Computed values

C16H14F3NO3 in P-1 by r2SCAN+rVV10 -> m*<sub>DOS</sub> (electrons) 5.2 m_0, N<sub>C</sub> (300 K) 3e+20 per cm³, energy difference between the first and second conduction bands 0.30 eV, hole effective mass 45 m_0, hole DOS effective mass 16 m_0, effective density of states in the valence band at 300 K 1.6e+21 per cm³
CoSi (cobalt monosilicide) in No. 62 by r²SCAN -> calculated minimum direct energy gap 0.21 eV
Na<sub>3</sub>Tl<sub>3</sub>OsO<sub>8</sub> in No. 12 by r²SCAN -> electron m* (∥ b) 0.65 m_0, electron mass 6° off the c-axis 0.69 m_0, electron effective mass at 6° from the normal to the bc plane 1.7 m_0
Ca2ScZrSb4 in P2/m by r2SCAN+rVV10 -> ρλ product along the least favorable axis 67.0 ×10⁻¹⁶ Ω m²
RbGdSe<sub>2</sub> in No. 194 by r2SCAN+rVV10 -> electron mass m* in the basal (ab) plane 0.63 m_0, m<sub>e</sub>*[001] 0.77 m_0
HfZrBiSb in No. 164 by r2SCAN+rVV10 -> CIELAB lightness 73, redness (a*) 3, CIELAB b* -1, metric chroma C*<sub>ab</sub> 3
C9H9BrO in P21/c by r2SCAN+rVV10 -> energy spacing of the two uppermost valence bands 0.00 eV
Mg<sub>6</sub>CoVO<sub>8</sub> in No. 123 by r2SCAN+U -> V/N 9.5 Å3/atom